Task: estimate the GGA-PBEsol result for Cu2SiSe3 [P2_1/c] (ε_biax = +1.5% in the (001) plane).
Answer: volume 20.4 Å³ per atom